DFT results

Crystal & Symmetry & System & Method & Remark & Vertical emission energy if radiative (hole capture at charge +5) [eV] & Vertical photoionization energy (hole release from charge +6) [eV] \\
\hline
monoclinic HfO2 & P21/c & S on O's site, on the O site with 3 Hf neighbours at a mean 2.08 Å, net spin 0 μB at charge +6 and 1 μB at charge +5, in a metastable form at charge +5 & hybrid DFT (HSE06) & it has rearranged away from the named sites; the same atoms are lower as another defect; one charge is never the lowest (negative U); an unsure charge correction; the host also self-traps holes; such energies were too low in their lab check & 0.12 & 4.45 \\